Calculated properties

GGA-PBEsol gives CdZn2Se2Te (11-20) (P3m1, No. 156) (4.2 Å slab) an ionization energy of 5.65 eV.
WC predicts that MgFe2 (10-10) (P6_3/mmc, No. 194) (12.4 Å slab) (remark: doubtful: it includes the strain energy of another functional's geometry) has a surface energy per unit area of 1.73 J/m².
HSE06 predicts that Fe substituting for Pt (site 1 of 4) in CoPt4Ni3Si8 (Pm) (1 in 8) (remark: doubtful: it includes the strain energy of another functional's geometry) has a substitution energy E_sub of 1.97 eV.
r²SCAN predicts that Br on the Se site (Br_Se) (4-fold site) in W4AlSe8 (F-43m, No. 216) (substitution level 1/16) (remark: doubtful: the cells may differ in a second way, such as a distortion that only some of them made, so their differences needn't come from the stated change) has a density of electronic states g(E) within roughly 0.4 eV on either side of the Fermi level of 0.402 states/eV per atom.
PET-OMAD-S (machine-learned potential) predicts that Hf3ZrPd2 (P4mm, No. 99) has a bulk modulus of 130 GPa.
HSEsol gives S on the Se site (S_Se) (next to 1 Cd, 2 Hg and 1 Zn) in Cd2HgZn3Se6 (Cm, No. 8) (substitution level 1/18) a calculated widest DOS gap near the Fermi level E_F of 1.473 eV and a calculated gap between the highest occupied and lowest unoccupied levels of 1.473 eV.
r²SCAN-L gives Hf2Co3Si4 (P2_1/c, No. 14) (remark: doubtful: it includes the strain energy of another functional's geometry) a ΔE_f of -0.66 eV per atom.
GGA-PBEsol gives Sc3TeSe (010) (P2_1/m, No. 11) (7.8 Å slab) a surface energy per unit area of 1.11 J/m².
GGA-PBEsol predicts that BaRh2Zn (R-3m, No. 166) has an average volume per atom of 22.9 Å3/atom.
r²SCAN gives neutral Mg on the Zn site (Mg_Zn) in Sr3Mg9Zn2 (Immm, No. 71) (pure-element reservoirs, 42-atom supercell) a formation energy of 0.28 eV.
r²SCAN predicts that Si8Ge5Sn3 (Cm, No. 8) has an a of 17.59 Å, a cell parameter along the b axis of 4.025 Å and a lattice constant c of 13.45 Å.
GGA-PBEsol predicts that a neutral O vacancy in Sr3InO (Pm-3m) (40-atom cell, from the pure elements) has a formation energy of 6.05 eV.